Computed values

Crystal	Space group	Case	Theory	Result
LiZn₂AlO₄	I4̄2m, tetragonal	Pb(Al) center, 1-in-5 replacement	DFT (r2SCAN)	a-axis lattice constant 4.500 Å; length of lattice vector c 8.898 Å; average of the 4 shortest interatomic distances from the doping site 2.189 Å; volume change per atom 3.355 %
Ba₂Si	Pnma, orthorhombic	(0 0 1) face, 5.0-Å-thick slab	r²SCAN+D3(BJ)	EA 1.7 eV
TiAl₂	I4₁/amd, tetragonal	V(Al)⁰ center (next to 8 Al and 4 Ti), 24-atom cell, Ti-rich growth conditions	DFT (r2SCAN)	E_f 1.4 eV
YScN2	I41/amd	(001) surface, 13.9 Å film	rev-vdW-DF2	ionization potential 3.5 eV
ordered Zr₀.₅Ti₀.₅Ge₀.₅Si₁.₅	C2, monoclinic	(1 0 0) face, 8.7-Å-thick slab	DFT (r2SCAN)	mean NN distance 2.514 Å; film thickness t from the outermost nuclear positions 6.876 Å; minimum distance between any two atoms 2.381 Å
TaNb3C2	Pmn21	(100) surface, 4.6 Å film	DFT (r2SCAN)	specific surface energy 3.2 J m-2
CsClF₆	R3̄m, rhombohedral	(112̄0) face, 14.3-Å-thick slab	PBEsol+D3	EA 4.6 eV
ScTiCu4Al2	P4/mmm	Si substituting for Al (14-fold site), 1 in 8	hybrid DFT (HSE06)	density of electronic states g(E) within roughly 0.4 eV on either side of the Fermi level 0.227 states/eV per atom
Mg₆SeS₅	Pm, monoclinic	-	DFT-PBEsol	electron band mass 0.24 m0
Sc₂InS	R3m, rhombohedral	(112̄0) face, 3.5-Å-thick slab	vdW-DF3-opt2	WF 3.6 eV
C16 Al₂Cu	-	-	HSEsol	density of electronic states g(E) within roughly 0.4 eV on either side of the Fermi level 0.285 states/eV per atom
Zr₂TaFe	P4mm, tetragonal	(1 1 0) face, 10.9-Å-thick slab	DFT (LDA)	WF 3.7 eV